DFT results

monoclinic calcium magnesium niobium nitride CaMgNbN3 in C2 by DFT-PBEsol => enthalpy of formation -1.18 eV/atom
tetragonal Sc-Ta-V-Ru compound ScTa2VRu4 in P4/mmm by DFT-PBEsol => electronic density of states near the Fermi level (within about 0.4 eV) 1.009 states/eV per atom, degree of spin polarisation around EF 25.15 %, maximum local spin moment 0.753 μ_B, enthalpy of mixing ΔH_mix from the P4/mmm end members ScV3Ru4 and ScTa3Ru4 1.771 meV atom⁻¹
orthorhombic Co-Ni-Cu compound CoNi3Cu2 in Pmn2_1, (100) surface, 7.4 Å film by hybrid DFT (HSE06) => calculated electronic band gap 0.00 eV
monoclinic Hf2SnSSe5 in Cm, Bi dopant on a Se site (site 3 of 3), 1 in 30 by HSE06+D3(BJ) (remark: doubtful) => calculated largest energy gap near the Fermi level 0.344 eV, calculated energy separation between the highest filled and lowest empty states 0.000 eV
rhenium telluride ReTe2, neutral vacancy on the Te sublattice (site 3 of 4) in a sheet, 36-atom cell by DFT-PBEsol => ionisation energy 4.48 eV
triclinic BiTeSe4 in P-1 by rVV10 => lattice parameter a 4.030 Å, unit cell dimension b 6.541 Å, cell length c 7.084 Å
zeta-Ti4N3, (11-20) surface, 5.9 Å film by optPBE-vdW (remark: doubtful: it includes the strain energy of another functional's geometry) => surface energy 2.77 J/m^2
Ca3SnSe4 in Cmmm, neutral Ca interstitial, 32-atom cell by hybrid DFT (HSE06) => calculated largest energy gap near the Fermi level 1.181 eV, calculated energy separation between the highest filled and lowest empty states 1.181 eV